DD-RSH-CAM gives monoclinic B2 Be2 Ca1 F1 Na1 O6 (space group Cc, #9) a calculated band gap of 9.7 eV. r2SCAN meta-GGA gives tetragonal Bi2 O1 Sc4 (space group I4/mmm, #139) an energy of formation of -1.4 eV per atom.